Simulation summary

* 4H-tin(IV) sulfide: r2SCAN+rVV10 B0 36 GPa [lab value: SnS2 (P-3m1): bulk modulus 27.9 GPa]
* tetragonal Ba2Ca2Cu3O8 (I4/mmm): r²SCAN mean atomic volume 13.2 Å3/atom